Simulation summary

## W (Pm-3n), -2.4% biaxial strain in the (110) plane
LDA results
calculated band-gap energy: 0.00 eV
lab value: unstrained W (β, Pm-3n): band gap = 0 eV (a metal, no gap)